First-principles data

formula, space group, system, theory, remark, result
"Si(100)-(2×1) with 0.5 ML OH and 0.5 ML H (one of each on every dimer, OH all on one side of the row)", -, "band of the bend of SiH bonded to three Si (2 modes per cell) at the reacting site before the step O-H* + HfCl4 → O-HfCl3* + HCl, cell area 1.2 nm²", r2SCAN+rVV10, -, intensity-weighted harmonic frequency ΣI_iω_i/ΣI_i 616 1/cm; harmonic wavenumber after deuteration (H → D) 457 1/cm
wurtzite AlN co-doped with Mg (16.7% of cation sites) and Ta (8.33% of cation sites), -, "(0001) thin film under +3% biaxial strain, one quasirandom Al36Mg8Ta4N48 supercell, monodomain state", r²SCAN, not checked against measurements, "piezoelectric stress constant e33 2.62 C/m²; piezoelectric stress constant e31 -0.39 C/m²; piezoelectric stress constant e15 -0.07 C/m²; piezoelectric stress constant e31,f of a clamped thin film -1.83 C/m²"
surface step AlH3(N(CH3)3)* → AlH2(N(CH3)3)* + H* on the Al-terminated Al3Ta(110) surface, -, -, rev-vdW-DF2, the saddle is mainly another motion than the bond's breaking, "stretched Al-H bond length in the TS geometry (bond breaking) 2.75 Å; imaginary frequency of the transition state (magnitude, rigid slab) 94 1/cm; Bader charge on the adsorbate in the transition state (net) -1.06 e; change in forward activation energy on including zero-point energy -0.03 eV"
fcc Ir(111)/TiN(111)/fcc Ir(111) junction with 15 atomic layers of N-terminated rock-salt TiN, -, "layers given from bottom to top, coincidence supercell of 16:13:16 surface cells, strain ≤ 0.5%, close-packed directions rotated by 14° then 14° from one crystal to the next, leads in twin orientation", r²SCAN, an idealized interface; a lower structure may exist, "net charge per unit area of the bottom Ir from Bader analysis 3.3 e/nm²; electrons lost per unit area by the TiN (Bader analysis, negative if gained) -6.4 e/nm²; net Bader charge per unit area of the upper Ir 3.1 e/nm²"
organosilicate glass (SiCOH) with CH3/Si = 2/3 (Si27C18O45H54 model), -, "reaction Si-O + HF → Si-F + H-O of one molecule with one Si-O bond, for a single site chosen for its low-energy product, bond length 1.64 Å, the Si under attack bound to 3 O and 1 C and the departing O to 2 Si at 134° to that bond", r2SCAN+rVV10, this method missed its lab check on reaction energies; the glass is a bond-switching model, "ΔG of reaction at 25 °C, 1 bar per gas -0.31 eV; ΔG of reaction at 400 °C, 1 bar per gas 0.23 eV; ΔG of reaction at 900 °C, 1 bar per gas 0.93 eV"
pristine (0001) facet of α-Al2O3, -, "etch step *Al + *OH + HBr(g) → *Al-Br + H2O(g) (HBr turning OH into H2O; once the site has reacted with 1 HBr), 1.37 nm² surface cell", r2SCAN+rVV10, -, "highest occupied level of the slab relative to the vacuum level before reaction -6.95 eV; position of the slab's lowest empty level prior to reaction, with the vacuum level set to zero -1.95 eV; outward dipole moment of the cell at the TS relative to the unreacted surface 0.10 e Å"
adsorbate-free W(100), -, "one impact of a neutral 8 eV He atom, incident along the normal, on a line that passes 1.18 Å from W at the top and 1.37 Å from W 1.5 Å below the top, slab at 0 K, at the moment of the greatest force on the projectile", r2SCAN molecular dynamics, "one trajectory, not a mean", force felt by the impacting particle 14.9 eV/Å; r_NN(projectile–W) 1.38 Å; projectile depth coordinate measured from the host's highest atom (positive into the solid) 0.13 Å; projectile kinetic energy 1.19 eV
reaction Ni(acac)2* → Ni(acac)* + acac* on Al/Ni-terminated NiAl(110) precovered with 1.8 acac per nm², -, "1.64 nm² cell, acac: acetylacetonate", rev-vdW-DF2, this method missed its lab check on clean surfaces' barriers; DFT didn't follow the whole path; the clean surface's value is doubtful; it binds differently on the clean surface, "ΔΔE_TS (covered − clean, each vs. gas phase) 0.36 eV"
InGaZnO4, "P2/m, #10", "complex of a Zn vacancy and a Ga-on-Zn antisite (V_{Zn}–Ga_{Zn}), Ga and Zn ordered in rows, charge 0, spin 1/2, about Cs symmetry, nucleus: Zn with 4 O at 1.96 to 2.02 Å, 4.38 Å from the atom with the most spin", HSE06, this charge is never the stable one, C_Q(⁶⁷Zn) 6.21 MHz; asymmetry parameter of the electric-field-gradient (EFG) tensor 0.11; net spin within the atom's Voronoi cell 0.002 electrons; d-projected spin magnetization within the atom's PAW sphere 0.002 electrons
"titanium adatom on a single layer of SnO in vacuum, with no substrate", -, -, r2SCAN+rVV10+SOC, the same atoms are lower as another defect; one charge is never the lowest in HSE06 (negative U); such values missed their lab check, (0/1-) CTL above the VBM 3.98 eV; (0/1-) CTL below the CBM -0.57 eV; defect level ε(0/-1) with respect to the vacuum level -1.88 eV
ZnTe, "F-43m, #216", "Hg solute atom at an Zn lattice site, coherent TB on (111),, ortho-twin, in the 0 charge state", r²SCAN, not checked against measurements, "segregation energy at the site closest to the fault plane (negative = bound) -0.015 eV; change in fault energy per 1% of sites, estimated for a dilute random solid solution 0.0 mJ/m²"
single N-for-O substitution in an amorphous oxide with cation composition In:Ga:Zn = 2:1:3, -, "where the host O atom was bonded to In at 2.10, 2.10 and 2.26 Å and to Zn at 2.17 Å", r²SCAN, "a learned potential made the glass; not checked against measurements, and a related check on crystals missed; a single hole may be bound too weakly; one site in one model", (1+/0) CTL below the CBM 0.47 eV; (0/1-) CTL below the CBM 0.21 eV; (1+/0) CTL above the VBM 0.72 eV; (0/1-) CTL above the VBM 0.99 eV
Mo on Al's site in a stack of amorphous Al2O3 between Mo(110) electrodes with 6.2 more O per nm², -, "in a-Al2O3, 9.5 Å from the outermost atomic plane of the electrode at interface 2, coordinated by 4 O, 8.9×10¹³ cm⁻²", LAK, one site in one model, formal charge state of the defect at the electrode's E_F 0.00 e; electrons donated by the defect to the electrode (Bader) -0.01; Bader partial charge of Mo 1.84 e
TS2 for cleavage of the Ti–O bond of the TiO2 model cluster Ti(OH)3-OTi(OH)3 by HF in water, -, "3 further explicit waters, etchant at 1 mol/L, a path on which the metal first binds the new group; at this point: 3 H transfers", B3LYP-D4/C-PCM, -, Ti–O(leaving group) distance 1.898 Å; magnitude of the imaginary wavenumber 594 1/cm
the gas-phase dissociative ionization e⁻ + CH2tBu → Me2C=CH2⁺ + CH3 + 2 e⁻, -, parent molecule: neopentyl radical, r2SCAN-D4//ωB97X-D3(BJ), not checked against measurements, 0 K thermochemical threshold energy 9.58 eV
"NH2/NH-terminated β-Si3N4(0001) (6.0 NH2 nm⁻², 6.0 NH nm⁻²)", -, "band of the antisymmetric deformation of CH3 bonded to Si (2 modes per cell) at the reacting site after the step N-H* + SiMe2(NMe2)2 → N-SiMe(NMe2)2* + CH4, cell area 1.5 nm²", r2SCAN+rVV10, such values missed their lab check in r2SCAN+rVV10; the product may have lower forms, harmonic wave number of the lowest-energy mode in the band 1444 1/cm; harmonic wavenumber of the highest mode in the band 1454 1/cm
YAl2Ge2, "P-3m1, #164", r²SCAN geometry, LAK, -, Sharvin conductance per unit area through the (0001) plane 0.145 ×10¹⁵ S/m²; Sharvin conductance per unit area through the (10-10) plane 0.506 ×10¹⁵ S/m²; Sharvin conductance per unit area through the (11-20) plane 0.513 ×10¹⁵ S/m²; Sharvin conductance per unit area through the (10-11) plane 0.451 ×10¹⁵ S/m²
alpha-quartz SiO2, P3221, "S on O's site next to S on O's site, charge +2, atom: Si with 3 O at 1.58 to 1.59 Å and 1 S at 2.32 Å, 2.3 Å from the defect", HSE06 ΔSCF on r2SCAN geometries, such values missed their lab check; the frozen core may make Si's shifts 10 to 20% too large, "E_B(Si 2p) − E_B(Si 2p, perfect crystal) 2.09 eV"
the reaction CH2OH* → CHOH* + H* on Si-terminated NiSi2(111), -, -, rev-vdW-DF2, -, "stretched C-H bond length in the TS geometry (bond breaking) 1.91 Å; imaginary frequency of the transition state (magnitude, rigid slab) 720 1/cm; Bader charge on the adsorbate in the transition state (net) -0.91 e; change in forward activation energy on including zero-point energy -0.17 eV"
"Mg/O co-doped AlN (2.08% Mg on metal sites, 2.08% O on anion sites) constrained to the flat-layered hexagonal geometry", -, "no applied stress, one SQS realization with cell contents Al47MgN47O", LDA, not checked against measurements, relative energy with respect to the wurtzite phase 170.4 meV per formula unit
interstitial H atom beneath the tetragonal MoSi2(112) surface with Si termination, -, "H in its lowest-energy position at 2.15–4.3 Å depth, 1.2 atoms nm⁻²", RPBE on rescaled rev-vdW-DF2 geometries, the same calculation in rev-vdW-DF2 missed its lab check on pure metals, "E_abs = E(host + H) − E(host) − ½ E(H2, gas) 1.04 eV; relative energy vs. surface H 1.52 eV"
one Ca atom on unsupported monolayer h-BN with one missing B atom, -, -, r2SCAN+rVV10, not checked against measurements; leaving the opening costs more, through-plane migration barrier across the sheet from the landing site 3.35 eV
"CF3COOH/m-HfO2(-111) adsorption system, fluorinated surface with 18.3 fluorine atoms/nm²", -, "not dissociated, surface concentration 0.76E14 cm-2", r2SCAN+rVV10, "the surface is metastable, as it has a lower form; a bond of the surface opens", adsorbate net charge from Bader analysis 0.05 e; adsorption-induced vacuum level shift -0.24 eV
"Ge(100)-(2×1), with one OH and one H on each dimer, and every OH on the same side of the row", -, "band of the antisymmetric N-C stretch of CH3 bonded to N (mixed with the skeletal bend at Hf bonded to three N and O; 3 modes per cell) at the reacting site after the step O-H* + Hf(NMe2)4 → O-Hf(NMe2)3* + HNMe2, 1.3 nm² cell", rev-vdW-DF2, not checked against measurements; the product may have lower forms, per-cell infrared absorption intensity for light polarized normal to the surface 53 km/mol
*SiH(CH3)2 → *Si(CH3)2 + *H over Mo(110), -, -, harmonic transition-state theory on r2SCAN+rVV10//rev-vdW-DF2, the same calculation in rev-vdW-DF2 missed its lab check on barriers, log₁₀ of the forward rate constant k_f (s⁻¹) at 200 °C 12.5; log₁₀ of the forward rate constant k_f (s⁻¹) at 300 °C 12.7; log₁₀ of the forward rate constant k_f (s⁻¹) at 400 °C 12.9; log10 of the backward rate constant in site⁻¹ s⁻¹ at 300 °C and unit coverages 10.6
H-covered (000-1) surface of 4H-SiC, -, "reaction AlCH3(g) + H* → AlH(CH3)* (insertion in a surface bond) at a surface C atom, 0.98 nm² surface cell", transition-state theory on RPBE//r2SCAN+rVV10, not checked against measurements, "log rate (base 10, s⁻¹ per free site) with the gas at 1 Torr as the initial state, at 1100 °C -4.2; log rate (base 10, s⁻¹ per free site) with the gas at 1 Torr as the initial state, at 1350 °C -3.0; log rate (base 10, s⁻¹ per free site) with the gas at 1 Torr as the initial state, at 1600 °C -2.0"
bare NiSi(010) slab (Miller indices referred to the Pnma cell with b shortest), -, "etch step CH3Cl(g) → CH3 (on 1 Si) + Cl (on 1 Si) (CH3Cl breaking its C-Cl bond), 1.13 nm² surface cell", RPBE//r2SCAN+rVV10, "not checked against measurements; a structure isn't fully relaxed; the surface is metastable, as it has a lower form", "activation energy E_a, referenced to the adsorbed state 0.90 eV; energy of the TS referenced to the separated reactants 0.97 eV; barrier height for the reverse reaction 3.09 eV; overall activation energy, taken as the largest climb from any state to a later one 0.97 eV"
gaseous AlH2(SiH3), -, name: dihydrido(silyl)aluminium, B2GP-PLYP-D3(BJ)//ωB97X-D3(BJ), not checked against measurements, vertical IE 9.76 eV; ionization energy (adiabatic) 8.79 eV; electron affinity (vertical) 0.44 eV; AEA 0.72 eV; vertical detachment energy of the anion 1.33 eV
bare TiN(100), -, "full inhibitor layer of (dimethylamino)trimethylsilane (bound by SiMe3(NMe2) → SiC5H14N* + ½ H2), 1.78 nm² cell, 2.2 molecules per nm²", r2SCAN+rVV10, its electronic state is in doubt; this layer may not form, Φ 2.71 eV
the reactant complex of the gas-phase reaction MoO2Br2 + Si(OH)(NH2)3 → MoO(OSi(NH2)3)(OH)Br2, -, singlet; second reactant: a molecular model of a silanol on nitride; surface modeled: silicon nitride, ωB97X-D3(BJ), -, ΔS with respect to the free reactants at 298 K and 1 bar -192.6 J/(mol K); molybdenum–nitrogen interatomic distance for the additional bond joining the reactants 2.26 Å; Mo-N Mayer bond order (extra bond between the reactants) 0.51; net charge of the first reactant fragment from Hirshfeld population analysis -0.22 e
wurtzite-type Al0.75Sc0.25N with gallium substituted on 16.7% of the cation sites, -, "film orientation (0001), -3% biaxial strain, Al28Sc12Ga8N48 simulation cell, one quasi-random structure", PBEsol, not checked against measurements, a-axis lattice constant 3.135 Å; lattice constant c 5.195 Å
the gas-phase dissociative ionization e⁻ + RhCp(C2H4)(CO) → RhCp(CO)⁺ + C2H4 + 2 e⁻, -, -, PBE0-D3(BJ)//ωB97X-D3(BJ), not checked against measurements, 0 K thermochemical threshold energy 8.83 eV